Calculated properties

orthorhombic ordered Cs₀.₅Rb₀.₅S in Pmc2₁ was studied in r2SCAN, where its mass density equals 3.553 g/cc, its mean nearest-neighbour distance equals 2.745 Å, its lattice parameter along the a axis equals 4.435 Å, its lattice constant c equals 10.30 Å and its mean first-shell distance ⟨R⟩ for the S site equals 2.136 Å.

Within r2SCAN, Y6Zn4GaSn in C2/m is found to have a mass density of 5.831 g/cc, a mean nearest-neighbour distance of 3.010 Å, a lattice parameter along the a axis of 15.29 Å, a unit-cell parameter b of 5.083 Å, a lattice constant c of 8.802 Å and an angle between the a and c axes of the conventional cell of 125.0 °.

Within HSE06, tetragonal SrSn₂S₃ in I4/mmm is found to have a mass density of 4.555 g/cc, a mean nearest-neighbour distance of 2.884 Å, a lattice parameter along the a axis of 4.161 Å, a lattice constant c of 17.74 Å and an avg. NN distance at the Sr site (6 neighbors) of 2.968 Å.

CsBrF2 in R-3m was studied in HSE06, where its mass density equals 3.237 g/cc, its mean nearest-neighbour distance equals 2.231 Å, its lattice parameter along the a axis equals 4.912 Å and its avg. NN distance at the Cs site (6 neighbors) equals 3.049 Å.